Compound & Space group & Theory & Elastic shear modulus [GPa] & E-modulus [GPa] & Poisson ratio (ν) & Calculated density [g/cm^3] & Hydrostatic bulk modulus [GPa] & Elastic anisotropy (universal index) & measured \\
\hline
Sc8C2N3 & C2/m & r²SCAN & 89.3 & 216 & 0.21 & 3.61 & 124 & 0.23 & - \\
lanthanum gold tin antimonide (La$_{2}$Au$_{4}$SnSb) & P$\bar{3}$m1 & r²SCAN & 22.8 & 62.7 & 0.38 & 11.2 & 84.3 & 0.77 & - \\
LaAuSn intermetallic & F$\bar{4}$3m & r²SCAN & 30.3 & 80.2 & 0.32 & 8.93 & 75.2 & 0.21 & - \\
ScMgGa intermetallic & P6$_{3}$/mmc & r²SCAN & 50.9 & 123 & 0.21 & 3.93 & 69.2 & 0.13 & - \\
Sr$_{6}$PtCu intermetallic & P$\bar{3}$1c & r²SCAN & 9.9 & 25.0 & 0.27 & 3.73 & 18.0 & 0.05 & - \\
Y2NiZn2 & C2/m & r²SCAN & 17.8 & 49.4 & 0.39 & 6.04 & 74.1 & 8.4 & - \\
Ti2VTe4 & C2/m & r2SCAN+rVV10 & 38.3 & 93.9 & 0.23 & 6.36 & 56.9 & 0.32 & - \\
La2Cu4Ga3Si & P-4m2 & r²SCAN & 43.6 & 114 & 0.30 & 7.09 & 96.6 & 0.47 & - \\
nickel aluminum arsenide (Ni$_{6}$AlAs) & P4/mmm & r²SCAN & 91.1 & 238 & 0.31 & 8.55 & 205 & 0.57 & - \\
scandium rhodium germanide (Sc$_{2}$RhGe) & P2$_{1}$/m & r²SCAN & 41.9 & 111 & 0.32 & 6.05 & 93.5 & 2.5 & - \\
HfMoIr$_{6}$ intermetallic & P4/mmm & r²SCAN & 214 & 527 & 0.23 & 19.9 & 329 & 0.26 & - \\
V$_{4}$CSe$_{5}$ & C2/m & r²SCAN & 32.8 & 75.0 & 0.14 & 5.66 & 24.1 & 2.3 & - \\
LiClO$_{4}$·3H$_{2}$O & P6$_{3}$mc & r2SCAN+rVV10 & 14.8 & 37.4 & 0.27 & 2.05 & 25.5 & 0.43 & density 1.89 g/cm³ \\
Ti$_{2}$RhPdGa$_{2}$ intermetallic & P$\bar{6}$m2 & r²SCAN & 49.0 & 134 & 0.37 & 8.35 & 163 & 1.6 & - \\
IrPSe & Pbca & r²SCAN & 112 & 275 & 0.23 & 9.90 & 171 & 0.31 & IrPSe (pyrite-type derivative): density 10.3 g/cm³ (298 K, ordered, X-ray density) \\
lanthanum iridium oxide (La$_{2}$IrO$_{5}$) & I4/m & r²SCAN & 61.2 & 160 & 0.30 & 7.60 & 132 & 0.25 & - \\